Simulation summary

Task: estimate the transition-state theory on r²SCAN+rVV10 (no better than guessing on published processes) result for the initial uptake of tricarbonyl(trimethylenemethane)ruthenium after the inhibitor bis(dimethylamino)dimethylsilane (100 Pa; a layer with a one-molecule gap in each cell wherever it stays, which leaves SiOCH with none) on disordered RuO2 layer on Ru(0001), with 3.8 OH per nm² (a model of ruthenium's native oxide) versus methylated amorphous SiO2 (a model of SiOCH), with 2.8 Si-CH3 and 1.4 OH per nm² (precursor partial pressure 10 Pa) (remark: this method missed its lab check on sticking probabilities; first steps on ideal surfaces, not a film's selectivity; one patch of a glass that a learned potential made; the slab may have a lower form; this approach missed its lab check on selectivity; uptake on SiOCH may be too low; uptake on oxidised Ru is rough).
Answer: log10 of the uptake rate on oxidised Ru over that on SiOCH at 150 °C 4.7